Computed values

Compound	Symmetry	System	Theory	Remark	Result
monoclinic ordered ZnGeAs1.5P0.5	#5	C substitutional on P (CP)	HSE06 hybrid DFT	-	(-/0) CTL above the VBM 0.02 eV; (-/0) CTL below the CBM 1.33 eV
monoclinic ordered Hf0.5Zr0.5O2	#7	F substitutional on O (FO), alloy in an ordered configuration	PBE0	-	(0/+) CTL above the VBM 5.66 eV; (-/0) CTL above the VBM 5.72 eV
wurtzite MgSe	#186	As substitutional on Se (AsSe)	r2SCAN+rVV10 with HSE06 band edges	-	(2+/3+) CTL above the VBM 0.39 eV; (2+/3+) CTL below the CBM 3.29 eV; (+/2+) CTL above the VBM 0.48 eV; (+/2+) CTL below the CBM 3.20 eV; (0/+) CTL above the VBM 0.72 eV; (0/+) CTL below the CBM 2.96 eV
rhombohedral ordered Mg0.2Cd0.8Te	#160	interstitial H (H_{i})	DD-RSH-CAM	-	(-/+) CTL above the VBM 1.32 eV; (-/+) CTL below the CBM 0.91 eV
tilasite (CaMg(AsO4)F)	-	interstitial H (H_{i})	HSE06 hybrid DFT	-	(-/+) CTL above the VBM 4.53 eV; (-/+) CTL below the CBM 1.79 eV
double perovskite NaLaMgTeO6	-	missing O atom (VO), 2e Wyckoff site, (x, y, z) = (0.81, 0.25, 0.99)	DD-RSH-CAM	further charges may be stable; By its imaginary polar vibration the perfect crystal would distort at 0 K, and these numbers are for the undistorted form	(0/2+) CTL above the VBM 4.03 eV; (0/2+) CTL below the CBM 2.46 eV
Pr2MoB2O9	P-1	interstitial H	HSE06 hybrid DFT	further charges may be stable; 4f levels left out	(0/+) CTL above the VBM 3.82 eV; (0/+) CTL below the CBM 0.91 eV; (-/0) CTL above the VBM 4.12 eV; (-/0) CTL below the CBM 0.61 eV
tetragonal TbBi2O4Br	#123	missing Br atom (VBr)	r2SCAN with HSE06 band edges	4f levels left out	(0/+) CTL above the VBM 2.27 eV; (0/+) CTL below the CBM 0.01 eV
Bi2MgO6	P42/mnm	interstitial H	r2SCAN with HSE06 band edges	Its formation energy is below zero at every Fermi level, so either the crystal takes up this defect in bulk, or a competing phase that would limit it isn't listed	(0/+) CTL above the VBM 1.02 eV; (0/+) CTL below the CBM 0.01 eV
monoclinic Hf2TeS6	#12	Hf self-interstitial (Hf_{i})	HSE06 hybrid DFT	further charges may be stable	(3+/4+) CTL above the VBM 1.64 eV; (3+/4+) CTL below the CBM 0.11 eV; (2+/3+) CTL above the VBM 1.69 eV; (2+/3+) CTL below the CBM 0.06 eV; (+/2+) CTL above the VBM 1.73 eV; (+/2+) CTL below the CBM 0.03 eV
rhombohedral Te	#148	substitutional As atom (AsTe)	r2SCAN+rVV10 with HSE06 band edges	further charges may be stable	(-/+) CTL above the VBM 0.01 eV; (-/+) CTL below the CBM 0.89 eV
monoclinic Sr2RhSbO6	#14	Li substitutional on Sr (LiSr)	r2SCAN with HSE06 band edges	-	(-/0) CTL above the VBM 0.12 eV; (-/0) CTL below the CBM 1.91 eV
monoclinic La(CN2)Cl	#11	S substitutional on N (SN), 2e Wyckoff site, (x, y, z) = (0.12, 0.25, 0.88)	HSE06 hybrid DFT	-	(-/+) CTL above the VBM 3.07 eV; (-/+) CTL below the CBM 1.60 eV
orthorhombic BaMgTe2O7	#40	F substitutional on O (FO), crystallographic site 8c, frac. coords. [0.01, 0.34, 0.81]	HSE06 hybrid DFT	-	(-/+) CTL above the VBM 2.56 eV; (-/+) CTL below the CBM 1.25 eV
rhombohedral LaAlO3	R-3c	N on O's site	HSE06 hybrid DFT	further charges may be stable	(2+/3+) CTL above the VBM 1.26 eV; (2+/3+) CTL below the CBM 4.17 eV; (0/2+) CTL above the VBM 1.35 eV; (0/2+) CTL below the CBM 4.07 eV; (-/0) CTL above the VBM 1.95 eV; (-/0) CTL below the CBM 3.47 eV
monoclinic ZrO2	P21/c	Mg on Zr's site next to Mg on Zr's site	PBE0	the host may rearrange around Mg_Zr–Mg_Zr(-1)	(2-/-) CTL above the VBM 2.03 eV
monoclinic MgP2O6	#15	O self-interstitial (O_{i})	HSE06 hybrid DFT	-	(0/+) CTL above the VBM 1.40 eV; (0/+) CTL below the CBM 6.34 eV; (2-/0) CTL above the VBM 3.21 eV; (2-/0) CTL below the CBM 4.53 eV
orthorhombic Sr2ZrO4	#55	Al substitutional on Zr (AlZr)	HSE06 hybrid DFT	-	(-/+) CTL above the VBM 1.13 eV; (-/+) CTL below the CBM 3.98 eV
triclinic Cs3LiTi7O16	#1	vanadium substitutional on Li	r2SCAN with HSE06 band edges	further charges may be stable	(3+/4+) CTL above the VBM 2.12 eV; (3+/4+) CTL below the CBM 2.44 eV; (2+/3+) CTL above the VBM 2.58 eV; (2+/3+) CTL below the CBM 1.98 eV; (+/2+) CTL above the VBM 3.67 eV; (+/2+) CTL below the CBM 0.88 eV
rutile SnO2	#136	missing Sn atom (VSn)	PBE0	v_Sn(0) can rearrange into a lower defect; the host may rearrange around v_Sn(0); the host may rearrange around v_Sn(-1); v_Sn can rearrange into a lower defect	(-/0) CTL above the VBM 2.31 eV
β-Si3N4	-	O–Al defect pair (O_{i}–Al_{Si})	HSE06 hybrid DFT	-	(0/+) CTL above the VBM 0.06 eV; (0/+) CTL below the CBM 5.71 eV; (-/0) CTL above the VBM 0.71 eV; (-/0) CTL below the CBM 5.06 eV
chalcopyrite GaAlAs2	I-42d	As on Ga's site	DD-RSH-CAM	further charges may be stable	(+/2+) CTL above the VBM 0.61 eV; (+/2+) CTL below the CBM 1.52 eV; (0/+) CTL above the VBM 1.05 eV; (0/+) CTL below the CBM 1.09 eV
Ba3Si2As4	C2/c	Se on As's site, site 8f at 0.24 0.43 0.25	HSE06 hybrid DFT	-	(0/+) CTL above the VBM 1.31 eV; (0/+) CTL below the CBM 0.02 eV
monoclinic Tl3BS3	#11	N substitutional on S (NS), 2e Wyckoff site, (x, y, z) = (0.33, 0.25, 0.57)	r2SCAN with HSE06 band edges	-	(0/+) CTL above the VBM 0.52 eV; (0/+) CTL below the CBM 1.24 eV; (-/0) CTL above the VBM 0.61 eV; (-/0) CTL below the CBM 1.14 eV
tetradymite-type Bi2Te2Se	R-3m	interstitial Se	r2SCAN+rVV10 with HSE06 band edges	further charges may be stable	(0/2+) CTL above the VBM 0.18 eV; (0/2+) CTL below the CBM 0.52 eV
tetragonal Sr2TeF2	#139	missing F atom (VF)	DD-RSH-CAM	-	(0/+) CTL above the VBM 1.98 eV; (0/+) CTL below the CBM 1.91 eV; (-/0) CTL above the VBM 3.33 eV; (-/0) CTL below the CBM 0.56 eV
hexagonal ordered Sr0.5Ca0.5P	#189	Ge substitutional on P (GeP), 2e Wyckoff site, (x, y, z) = (0, 0, 0.19)	HSE06 hybrid DFT	-	(0/+) CTL above the VBM 0.10 eV; (0/+) CTL below the CBM 1.03 eV; (-/0) CTL above the VBM 0.56 eV; (-/0) CTL below the CBM 0.58 eV
ferroelectric orthorhombic HfO2	-	Sc–Mg defect pair (ScHf–MgHf)	HSE06 hybrid DFT	-	(-/0) CTL above the VBM 0.87 eV; (-/0) CTL below the CBM 5.21 eV; (3-/-) CTL above the VBM 1.69 eV; (3-/-) CTL below the CBM 4.39 eV
Cu2ZnSiTe2S2	C2	P on Si's site	HSE06 hybrid DFT	-	(0/+) CTL above the VBM 0.99 eV; (0/+) CTL below the CBM 0.79 eV; (-/0) CTL above the VBM 1.11 eV; (-/0) CTL below the CBM 0.67 eV
orthorhombic ordered Mg0.75Zn0.25O	#65	missing Mg atom (VMg), Wyck. 2a, frac. coords. 0 0 0	HSE06 hybrid DFT	-	(-/2+) CTL above the VBM 0.60 eV; (-/2+) CTL below the CBM 4.68 eV; (2-/-) CTL above the VBM 1.01 eV; (2-/-) CTL below the CBM 4.28 eV
α-SnO	P4/nmm	N on O's site next to a vacancy of Sn	HSE06 hybrid DFT	-	(3-/-) CTL above the VBM 0.18 eV; (3-/-) CTL below the CBM 0.44 eV
rhombohedral CdGaSbSe	#160	In substitutional on Cd (InCd)	HSE06 hybrid DFT	-	(0/+) CTL above the VBM 0.97 eV; (0/+) CTL below the CBM 0.00 eV